Calculated properties

## CoOs5 (R32)
optB88-vdW results
remark: doubtful: it includes the strain energy of another functional's geometry
energy of mixing from Os and Co in the P63/mmc structure: 45.59 meV/atom